Computed values

[HISS] substitutional F at the O site in amorphous InGaZnO4, at an O site originally bonded to Ga at 2.02 Å, In at 2.11 Å, In at 2.16 Å, In at 2.29 Å (remark: a learned potential made the glass; not checked against measurements; one site in one model): reaction energy of filling the O vacancy (negative if favourable) (from ½F2, charge 0 when empty and +1 when filled, Fermi level at the conduction band minimum) = -4.89 eV, reaction energy of filling the O vacancy (negative if favourable) (from ½F2, charge +2 when empty and +1 when filled, Fermi level at the conduction band minimum) = -4.67 eV
[transition-state theory on rev-vdW-DF2//r2SCAN+rVV10] clean (111) facet of Pt, reaction Ru(dmbd)(CO)3 → C9H9O3Ru* + H* (by C-H scission; Ru(dmbd)(CO)3 = tricarbonyl(2,3-dimethylbutadiene)ruthenium), 1.07 nm² cell, gas at 10 Pa (remark: this method missed its lab check on sticking probabilities; its electronic state is in doubt; the adsorbed molecule has a nearly broken bond; with estimated vibrations): Arrhenius activation energy of the reaction from the adsorbed state (250 °C) = 0.51 eV, log10 of the rate constant of the reaction from the adsorbed state in s⁻¹ (250 °C) = 8.0
[ωB97X-D3(BJ)] gaseous [(NbF5)2]⁻, doublet, anion of: niobium pentafluoride dimer: least positive Hirshfeld charge on one Nb atom = 0.79 e, most positive Hirshfeld charge on one Nb atom = 1.02 e, least positive Hirshfeld charge on one F atom = -0.34 e, most positive Hirshfeld charge on one F atom = -0.24 e, lowest Hirshfeld spin population on one Nb atom = 0.01, highest Hirshfeld spin population on one Nb atom = 0.83
[PBE0-D3(BJ)//ωB97X-D3(BJ)] gas-phase dissociation SbH2(NMe2) → SbH2 + NMe2 (remark: not checked against measurements): bond dissociation energy at 0 K = 1.93 eV
[rev-vdW-DF2//r2SCAN+rVV10] AlN(10-10), with one F on each top Al and one H on each top N, etch step *AlF + *NH + HCl(g) → *AlF-Cl + *NH-H (HCl splitting its H-Cl bond over AlF and NH), 0.93 nm² cell (remark: not checked against measurements; other bonds change too): reaction energy (from the separated reactants to the product, at the best site found) = 1.42 eV
[scalar-relativistic Hartree-Fock] single gas-phase pair of neutral Sc and Os atoms, lowest electronic state found, spin-unrestricted (remark: unlike r2SCAN's): net number of unpaired spins (0.3 Å apart) = 1, net number of unpaired spins (2 Å apart) = 3
[r2SCAN meta-GGA] amorphous ternary oxide containing indium and gallium in a mole ratio of 1 to 5, O atom (bonded to 3 Ga at 1.81 to 1.98 Å) (the higher in coupling of 2 such), defect-free, quenched sample 2 (remark: such values missed their lab check; a learned potential made the glass): quadrupole coupling C_Q of ¹⁷O = 3.64 MHz, field-gradient asymmetry η = 0.70
[r2SCAN+rVV10] ferroelectric orthorhombic (Pca2_1) ZrO2(111) sandwiched between short-circuited Ir(111) electrodes, 6 cation planes thick, fcc Ir strained to fit the film, abrupt single-domain model, polarization counted from cubic fluorite, at the interface that the polarization points away from (remark: not checked against measurements): distance from the film's outermost cations to the electrode's first plane = 2.92 Å, buckling of the electrode's first plane = 0.09 Å, Bader charge of the nearer half of the electrode = 0.85 e/nm², mean Bader charge of the film's outermost O = -1.21 e, greatest height of the film's O beyond its outermost cations = 0.98 Å
[r2SCAN meta-GGA] amorphous In-Ga oxide (In:Ga = 1:1), In atom (bonded to 6 O at 2.10 to 2.48 Å), defect-free, quenched sample 3 (remark: such values missed their lab check, which had only other elements; a learned potential made the glass; the sign means little, as η is near 1): quadrupole coupling C_Q of ¹¹⁵In = -183 MHz, field-gradient asymmetry η = 0.91
[r2SCAN-D4//ωB97X-D3(BJ)] gas-phase dissociative ionization e⁻ + HfF4(py) → HfF4⁺ + pyridine + 2 e⁻, py: pyridine (remark: not checked against measurements): thermochemical threshold energy at 0 K = 14.83 eV
[ωB97M-V//ωB97X-D3(BJ)] gas-phase dissociative ionization e⁻ + RhCp(C2H4)(CO) → Rh(C2H4)(CO) + Cp⁺ + 2 e⁻ (remark: not checked against measurements): thermochemical threshold energy at 0 K = 11.83 eV
[rev-vdW-DF2//r2SCAN+rVV10] otherwise H-covered Si(001)-2×1 with rebonded SB steps, reaction SnH4(g) → SnH3* + H* (dissociative adsorption) at two neighbouring rebonded atoms at a step's foot (bare Si and bare Si), 4.73 nm² cell (remark: not checked against measurements): reaction energy (from the separated reactants to the product) = -2.76 eV